Calculated properties

formula	space group	theory	Hubbard-I promotion energy of an f electron into empty conduction states [eV]
EuAcO$_{3}$	Pnma	PBEsol	7.7
SmZnSn$_{2}$	P4/nmm	PBEsol	5.5
NaEuO$_{2}$	R$\bar{3}$m	PBEsol	7.5
Li10Sm2Zn3	I4/mmm	PBEsol	4.8
YbCuGe	P6$_{3}$/mmc	PBEsol	6.0
SmMgZn2	Fm-3m	PBEsol	5.3
SmAsTe	Pnma	PBEsol	6.3
Sr$_{2}$EuSbO$_{6}$	Fm$\bar{3}$m	PBEsol	8.1
Sm$_{3}$CBi	Pm$\bar{3}$m	PBEsol	5.4
EuCN$_{2}$	Pnnm	PBEsol	2.2
EuAlTeO$_{6}$	P312	PBEsol	8.3
EuSiF$_{6}$	R$\bar{3}$m	PBEsol	4.6